Computed values

At the DFT (PBE) level, ordered Hf0.5Zr0.5O2 (Pban) (+1% (100) biaxial strain) shows an a-axis length of 5.088 Å, a unit-cell parameter b of 5.314 Å, a lattice constant c of 5.159 Å, a crystal density of 7.946 g/cc, a ⟨d_NN⟩ of 2.073 Å and a minimum first-shell distance around Zr of 2.078 Å.
At the PBE+D3 level, In2B3As5 (Imm2) shows a cell volume per atom of 18.9 A^3/atom.